DFT results

According to r2SCAN, a Zn atom (neighbours O at 1.93, 1.94 and 2.06 Å; nearest metal Zn at 2.86 Å; 1.97 Å from the defect) at an O vacancy (charge +1; the missing O was bonded to 1 Ga and 2 Zn; nearest metals Ga at 1.8 Å, Zn at 2.0 Å, Zn at 2.2 Å, Zn at 3.0 Å and Ga at 3.6 Å) in amorphous InGaZnO4 of low density (5.24 g/cm³) (remark: a learned potential made the glass; this form is never the stable one in HSE06) has a s-channel spin population in the atom's projector augmented-wave sphere of 0.029 electrons, a p contribution to the atom's net spin in its projector augmented-wave (PAW) sphere of 0.030 electrons and a local d spin magnetization in the PAW sphere of 0.007 electrons.

At the LAK on r²SCAN geometries level, an H atom (neighbours Zn at 1.67 Å (which has 3 O), Zn at 1.68 Å (3 O); nearest O at 2.27 and 2.49 Å) at interstitial H (charge 0; as H on metal; nearest metals Zn at 1.7 Å, Zn at 1.7 Å, In at 2.8 Å, Zn at 3.0 Å and In at 3.0 Å) in amorphous InZnO_x (In/Zn = 1/5) (remark: a learned potential made the glass; the structure isn't a minimum in HSE06; this form is never the stable one in HSE06) shows a s-channel spin population in the atom's projector augmented-wave sphere of 0.061 electrons.

According to LAK on r²SCAN geometries, an O atom (neighbours Ga at 1.85 Å (which has 4 O), Ga at 1.86 Å (3 O), In at 2.16 Å (5 O); 2.89 Å from the defect) at an O vacancy (charge +1; the missing O was bonded to 3 Ga; nearest metals Ga at 2.0 Å, Ga at 2.0 Å, Ga at 2.4 Å, In at 3.4 Å and Ga at 3.7 Å) in amorphous InGaO_x (In/Ga = 1/1) (remark: a learned potential made the glass; it may ionize in a larger cell; this form is never the stable one in HSE06) has a s-channel spin population in the atom's projector augmented-wave sphere of 0.010 electrons and a p contribution to the atom's net spin in its projector augmented-wave (PAW) sphere of 0.044 electrons.

At the r2SCAN level, an H atom (neighbours Ga at 1.65 Å (which has 5 O), Ga at 1.81 Å (3 O); nearest O at 2.45 and 2.54 Å) at an O vacancy holding one H (charge 0; as H on metal; the missing O was bonded to 3 Ga; nearest metals Ga at 1.7 Å, Ga at 1.8 Å, Ga at 1.9 Å, Ga at 3.3 Å and Ga at 3.3 Å) in non-crystalline Ga2O3 (remark: a learned potential made the glass; this form is never the stable one in HSE06) shows a s-channel spin population in the atom's projector augmented-wave sphere of 0.026 electrons.

According to LAK on r²SCAN geometries, a Ga atom (neighbours O at 1.81, 1.82, 1.84 and 1.87 Å; nearest metal Ga at 3.04 Å; 6.08 Å from the defect) at an O vacancy holding one H (charge 0; as H on metal; the missing O was bonded to 3 Ga; nearest metals Ga at 1.5 Å, Ga at 2.0 Å, Ga at 2.7 Å, Zn at 2.8 Å and Zn at 3.4 Å) in amorphous GaZnO_x (Ga/Zn = 2/1) (remark: a learned potential made the glass; this form is never the stable one in HSE06) has a s-channel spin population in the atom's projector augmented-wave sphere of 0.004 electrons, a p contribution to the atom's net spin in its projector augmented-wave (PAW) sphere of 0.003 electrons and a local d spin magnetization in the PAW sphere of 0.001 electrons.

At the HSE06 on r²SCAN geometries level, a Zn atom (neighbours O at 1.90, 1.93, 2.01 and 2.11 Å; nearest metal Zn at 2.87 Å; 5.01 Å from the defect) at an O vacancy (charge +1; the missing O was bonded to 1 Ga and 3 Zn; nearest metals Ga at 1.8 Å, Zn at 2.3 Å, Zn at 2.3 Å, Zn at 2.4 Å and Zn at 3.5 Å) in amorphous GaZnO_x (Ga/Zn = 1/5) (remark: a learned potential made the glass; this form is never the stable one in HSE06) shows a s-channel spin population in the atom's projector augmented-wave sphere of 0.003 electrons, a p contribution to the atom's net spin in its projector augmented-wave (PAW) sphere of 0.003 electrons and a local d spin magnetization in the PAW sphere of 0.001 electrons.

According to HSE06 on r²SCAN geometries, a Zn atom (neighbours O at 1.90, 2.00, 2.07 and 2.07 Å; nearest metal In at 2.87 Å; 2.81 Å from the defect) at interstitial H (charge 0; as H on metal; nearest metals Zn at 1.9 Å, Zn at 2.8 Å, Zn at 3.0 Å, In at 3.0 Å and In at 3.1 Å) in amorphous InZnO_x (In/Zn = 5/1) (remark: a learned potential made the glass; this form is never the stable one in HSE06) has a s-channel spin population in the atom's projector augmented-wave sphere of -0.002 electrons, a p contribution to the atom's net spin in its projector augmented-wave (PAW) sphere of -0.002 electrons and a local d spin magnetization in the PAW sphere of 0.000 electrons.

According to LAK on r²SCAN geometries, a Ga atom (neighbours O at 1.83, 1.83, 1.85 and 1.85 Å; nearest metal Ga at 3.04 Å; 4.7 Å from the defect) at an O vacancy holding one H (charge 0; as H on metal; the missing O was bonded to 2 Ga and 1 Zn; nearest metals Ga at 1.6 Å, Ga at 2.0 Å, Zn at 2.2 Å, Ga at 3.3 Å and Ga at 3.5 Å) in amorphous GaZnO_x (Ga/Zn = 1/1) (remark: a learned potential made the glass; it may ionize in a larger cell; this form is never the stable one in HSE06) has a s-channel spin population in the atom's projector augmented-wave sphere of 0.004 electrons, a p contribution to the atom's net spin in its projector augmented-wave (PAW) sphere of 0.002 electrons and a local d spin magnetization in the PAW sphere of 0.001 electrons.

According to HSE06 on r²SCAN geometries, an O atom (neighbours Ga at 1.84 Å (which has 4 O), Ga at 1.87 Å (2 O), Ga at 1.89 Å (4 O); 2.82 Å from the defect) at an O vacancy holding one H (charge 0; as H on metal; the missing O was bonded to 3 Ga; nearest metals Ga at 1.6 Å, Ga at 1.8 Å, Ga at 2.3 Å, Ga at 3.4 Å and Ga at 3.5 Å) in amorphous GaZnO_x (Ga/Zn = 5/1) (remark: a learned potential made the glass; this form is never the stable one in HSE06) has a s-channel spin population in the atom's projector augmented-wave sphere of 0.005 electrons and a p contribution to the atom's net spin in its projector augmented-wave (PAW) sphere of 0.029 electrons.

At the LAK on r²SCAN geometries level, an O atom (neighbours Ga at 1.84 Å (which has 4 O), Zn at 1.88 Å (3 O), Zn at 1.97 Å (5 O); 2.45 Å from the defect) at interstitial H (charge 0; as H on metal; nearest metals Zn at 1.7 Å, Zn at 1.7 Å, Ga at 2.8 Å, Zn at 2.8 Å and Zn at 3.1 Å) in amorphous In-Ga-Zn oxide (In:Ga:Zn = 1:3:6) (remark: a learned potential made the glass; the structure isn't a minimum in HSE06; this form is never the stable one in HSE06) shows a s-channel spin population in the atom's projector augmented-wave sphere of 0.003 electrons and a p contribution to the atom's net spin in its projector augmented-wave (PAW) sphere of 0.108 electrons.

At the HSE06 on r²SCAN geometries level, an In atom (neighbours O at 2.06, 2.16, 2.20, 2.22 and 2.34 Å; nearest metal Ga at 2.97 Å; 2.31 Å from the defect) at an O vacancy (charge +1; the missing O was bonded to 2 In and 2 Zn; nearest metals In at 1.9 Å, Zn at 2.2 Å, In at 2.3 Å, Zn at 2.6 Å and In at 3.4 Å) in amorphous In-Ga-Zn-O (In:Ga:Zn = 4:2:3) (remark: a learned potential made the glass; this form is never the stable one in HSE06) shows a s-channel spin population in the atom's projector augmented-wave sphere of 0.043 electrons, a p contribution to the atom's net spin in its projector augmented-wave (PAW) sphere of 0.038 electrons and a local d spin magnetization in the PAW sphere of 0.009 electrons.

At the HSE06 on r²SCAN geometries level, an O atom (neighbours Ga at 1.95 Å (which has 3 O), Ga at 1.96 Å (4 O), In at 2.20 Å (5 O), Zn at 2.20 Å (5 O); 2.54 Å from the defect) at an O vacancy (charge +1; the missing O was bonded to 1 In, 2 Ga and 1 Zn; nearest metals Ga at 1.7 Å, Zn at 2.0 Å, Ga at 2.3 Å, In at 2.4 Å and Ga at 3.5 Å) in amorphous In-Ga-Zn-O (In:Ga:Zn = 1:4:1) (remark: a learned potential made the glass; this form is never the stable one in HSE06) shows a s-channel spin population in the atom's projector augmented-wave sphere of 0.006 electrons and a p contribution to the atom's net spin in its projector augmented-wave (PAW) sphere of 0.056 electrons.

At the r2SCAN level, an In atom (neighbours O at 2.03, 2.12, 2.20, 2.22 and 2.25 Å; nearest metal Zn at 3.14 Å; 2.03 Å from the defect) at an O vacancy holding one H (charge 0; as H on metal; the missing O was bonded to 2 In, 1 Ga and 1 Zn; nearest metals In at 2.0 Å, In at 2.0 Å, In at 2.6 Å, In at 3.3 Å and Ga at 3.5 Å) in amorphous In-Ga-Zn-O (In:Ga:Zn = 5:1:3) (remark: a learned potential made the glass; the structure isn't a minimum in HSE06; it may ionize in a larger cell; this form is never the stable one in HSE06) shows a s-channel spin population in the atom's projector augmented-wave sphere of 0.031 electrons, a p contribution to the atom's net spin in its projector augmented-wave (PAW) sphere of 0.025 electrons and a local d spin magnetization in the PAW sphere of 0.009 electrons.

At the r2SCAN level, an In atom (neighbours O at 2.11, 2.15, 2.18, 2.20 and 2.21 Å; nearest metal In at 3.13 Å; 2.14 Å from the defect) at an O vacancy (charge +1; the missing O was bonded to 3 In and 1 Ga; nearest metals In at 1.9 Å, In at 2.1 Å, Ga at 2.2 Å, In at 2.7 Å and Ga at 3.3 Å) in amorphous InGaO_x (In/Ga = 2/1) (remark: a learned potential made the glass; this form is never the stable one in HSE06) shows a s-channel spin population in the atom's projector augmented-wave sphere of 0.028 electrons, a p contribution to the atom's net spin in its projector augmented-wave (PAW) sphere of 0.030 electrons and a local d spin magnetization in the PAW sphere of 0.013 electrons.

At the HSE06 on r²SCAN geometries level, an In atom (neighbours O at 2.06, 2.10, 2.12, 2.16, 2.40 and 2.64 Å; nearest metal Ga at 3.18 Å; 4.85 Å from the defect) at an O vacancy (charge +1; the missing O was bonded to 1 In, 1 Ga and 1 Zn; nearest metals Ga at 1.9 Å, Zn at 2.0 Å, In at 2.9 Å, Ga at 3.1 Å and Ga at 3.2 Å) in amorphous In-Ga-Zn-O (In:Ga:Zn = 1:2:1) (remark: a learned potential made the glass; this form is never the stable one in HSE06) shows a s-channel spin population in the atom's projector augmented-wave sphere of 0.002 electrons, a p contribution to the atom's net spin in its projector augmented-wave (PAW) sphere of 0.001 electrons and a local d spin magnetization in the PAW sphere of 0.001 electrons.

According to HSE06 on r²SCAN geometries, an O atom (neighbours Ga at 1.87 Å (which has 4 O), Zn at 1.93 Å (4 O), Zn at 1.95 Å (4 O), In at 2.41 Å (5 O); 2.82 Å from the defect) at an O vacancy (charge +1; the missing O was bonded to 2 In, 1 Ga and 1 Zn; nearest metals In at 1.9 Å, Zn at 2.2 Å, In at 2.4 Å, Ga at 2.6 Å and Ga at 3.7 Å) in amorphous In-Ga-Zn-O (In:Ga:Zn = 2:3:1) (remark: a learned potential made the glass; it may ionize in a larger cell; this form is never the stable one in HSE06) has a s-channel spin population in the atom's projector augmented-wave sphere of 0.013 electrons and a p contribution to the atom's net spin in its projector augmented-wave (PAW) sphere of 0.052 electrons.

At the HSE06 on r²SCAN geometries level, an O atom (neighbours Ga at 1.90 Å (which has 4 O), Zn at 1.92 Å (4 O), In at 2.12 Å (5 O), In at 2.40 Å (6 O); 2.36 Å from the defect) at interstitial H (charge 0; as H on metal; nearest metals Zn at 1.7 Å, In at 2.5 Å, Ga at 2.6 Å, In at 2.7 Å and In at 2.7 Å) in amorphous In-Ga-Zn oxide (In:Ga:Zn = 2:1:1) (remark: a learned potential made the glass; this form is never the stable one in HSE06) shows a s-channel spin population in the atom's projector augmented-wave sphere of 0.006 electrons and a p contribution to the atom's net spin in its projector augmented-wave (PAW) sphere of 0.093 electrons.

At the LAK on r²SCAN geometries level, an H atom (neighbours Ga at 1.69 Å (which has 3 O), Zn at 1.85 Å (3 O), Zn at 1.92 Å (3 O); nearest O at 2.55 and 2.73 Å) at an O vacancy holding one H (charge 0; as H on metal; the missing O was bonded to 1 Ga and 3 Zn; nearest metals Zn at 1.8 Å, Ga at 1.8 Å, Zn at 2.9 Å, Zn at 3.4 Å and Zn at 3.4 Å) in amorphous In-Ga-Zn oxide (In:Ga:Zn = 1:1:2) (remark: a learned potential made the glass; this form is never the stable one in HSE06) shows a s-channel spin population in the atom's projector augmented-wave sphere of 0.001 electrons.

According to r2SCAN, an H atom (neighbours In at 1.79 Å (which has 4 O), In at 2.29 Å (3 O); nearest O at 2.71 and 2.71 Å) at an O vacancy holding one H (charge 0; as H on metal; the missing O was bonded to 4 In; nearest metals In at 2.1 Å, In at 2.1 Å, In at 2.6 Å, In at 2.6 Å and In at 2.9 Å) in amorphous In-Ga-Zn-O (In:Ga:Zn = 3:1:1) (remark: a learned potential made the glass; it may ionize in a larger cell; this form is never the stable one in HSE06) has a s-channel spin population in the atom's projector augmented-wave sphere of 0.009 electrons.

According to r2SCAN, an O atom (neighbours Ga at 1.88 Å (which has 4 O), Ga at 1.92 Å (4 O), Ga at 1.96 Å (4 O); 1.71 Å from the defect) at an O vacancy (charge +1; the missing O was bonded to 3 Ga; nearest metals Ga at 1.8 Å, Ga at 1.8 Å, Ga at 2.1 Å, Ga at 3.6 Å and Ga at 3.7 Å) in amorphous InGaO_x (In/Ga = 1/5) (remark: a learned potential made the glass; this form is never the stable one in HSE06) has a s-channel spin population in the atom's projector augmented-wave sphere of 0.010 electrons and a p contribution to the atom's net spin in its projector augmented-wave (PAW) sphere of 0.040 electrons.

At the LAK on r²SCAN geometries level, a Zn atom (neighbours O at 1.91, 1.97, 2.00 and 2.31 Å; nearest metal Ga at 2.82 Å; 2.06 Å from the defect) at an O vacancy (charge +1; the missing O was bonded to 2 Ga and 1 Zn; nearest metals Ga at 1.8 Å, Ga at 1.8 Å, Zn at 2.1 Å, Ga at 2.9 Å and Zn at 3.5 Å) in amorphous In-Ga-Zn-O (In:Ga:Zn = 1:3:2) (remark: a learned potential made the glass; this form is never the stable one in HSE06) shows a s-channel spin population in the atom's projector augmented-wave sphere of -0.004 electrons, a p contribution to the atom's net spin in its projector augmented-wave (PAW) sphere of 0.009 electrons and a local d spin magnetization in the PAW sphere of 0.015 electrons.

According to LAK on r²SCAN geometries, an In atom (neighbours O at 2.02, 2.15, 2.23 and 2.45 Å; nearest metal In at 3.21 Å; 1.73 Å from the defect) with the most spin in its sphere at an O vacancy (charge +1; the missing O was bonded to 2 In, 1 Ga and 1 Zn; nearest metals In at 1.7 Å, In at 1.9 Å, Ga at 2.2 Å, Zn at 3.0 Å and Ga at 3.4 Å) in amorphous In-Ga-Zn oxide (In:Ga:Zn = 3:1:2) (remark: a learned potential made the glass; it may ionize in a larger cell; this form is never the stable one in HSE06) has a s-channel spin population in the atom's projector augmented-wave sphere of 0.106 electrons, a p contribution to the atom's net spin in its projector augmented-wave (PAW) sphere of 0.073 electrons and a local d spin magnetization in the PAW sphere of 0.005 electrons.

According to LAK on r²SCAN geometries, a Zn atom (neighbours O at 1.97, 1.99, 2.13 and 2.17 Å; H at 1.76 Å; nearest metal Zn at 2.92 Å; 1.76 Å from the defect) at interstitial H (charge 0; as H on metal; nearest metals Zn at 1.7 Å, Zn at 1.8 Å, In at 3.0 Å, In at 3.1 Å and Zn at 3.2 Å) in amorphous InZnO_x (In/Zn = 1/1) (remark: a learned potential made the glass; the structure isn't a minimum in HSE06; this form is never the stable one in HSE06) has a s-channel spin population in the atom's projector augmented-wave sphere of -0.005 electrons, a p contribution to the atom's net spin in its projector augmented-wave (PAW) sphere of 0.024 electrons and a local d spin magnetization in the PAW sphere of 0.052 electrons.

At the LAK on r²SCAN geometries level, an In atom (neighbours O at 2.12, 2.15, 2.17, 2.20 and 2.24 Å; nearest metal Ga at 2.96 Å; 2.19 Å from the defect) at an O vacancy (charge +1; the missing O was bonded to 2 In and 2 Zn; nearest metals Zn at 1.8 Å, Zn at 1.9 Å, In at 2.2 Å, In at 2.6 Å and Ga at 3.3 Å) in amorphous In-Ga-Zn-O (In:Ga:Zn = 2:1:2) (remark: a learned potential made the glass; it may ionize in a larger cell; this form is never the stable one in HSE06) shows a s-channel spin population in the atom's projector augmented-wave sphere of 0.007 electrons, a p contribution to the atom's net spin in its projector augmented-wave (PAW) sphere of 0.009 electrons and a local d spin magnetization in the PAW sphere of 0.007 electrons.